Simulation summary

| formula | symmetry | theory | D(E$_{F}$) [per eV per atom] |
|---|---|---|---|
| Sc2Pt3In5 | Cmc21 | DFT (r2SCAN) | 0.52 |
| TbNiGa$_{4}$ | Cmcm, #63 | DFT (r2SCAN) | 0.30 |
| In3Sn2Bi2 | Immm | r2SCAN+rVV10 | 0.53 |
| V$_{2}$Te$_{3}$ | P2$_{1}$/m, #11 | DFT (r2SCAN) | 0.16 |